r²SCAN predicts that LuNi4Sb2Y (space group P-3m1) ((2+2) SL) has a density of states within about 0.4 eV of the Fermi level of 0.593 states/eV per atom.
GGA-PBEsol gives HfSi2TaW2 (space group Fmm2) a density of states within about 0.4 eV of the Fermi level of 0.664 states/eV per atom.
WC predicts that Au2Ti (space group I4/mmm) has a density of states within about 0.4 eV of the Fermi level of 0.688 states/eV per atom, a spin polarisation near the Fermi level of 21.63 % and a largest spin moment on one atom of 0.242 μB.
TM gives Ni3V (space group Pmmn) a density of states within about 0.4 eV of the Fermi level of 0.872 states/eV per atom.
GGA-PBEsol gives CoMnTi2W4 (space group P2_1/m) ((2+2) SL) a density of states within about 0.4 eV of the Fermi level of 0.755 states/eV per atom, a spin polarisation near the Fermi level of 6.59 % and a largest spin moment on one atom of 0.896 μB.
r²SCAN gives Cd5Y (space group Cmmm) a density of states within about 0.4 eV of the Fermi level of 0.424 states/eV per atom.
HSE12s+SOC gives Hf2Ti2In2AlGa (space group Pmm2) (1 + 1 superlattice) a density of states within about 0.4 eV of the Fermi level of 0.532 states/eV per atom.
r²SCAN gives CoNiSi2 (space group P21/m) (2 + 2 superlattice) a density of states within about 0.4 eV of the Fermi level of 0.265 states/eV per atom, a spin polarisation near the Fermi level of -25.79 % and a largest spin moment on one atom of 0.553 μB.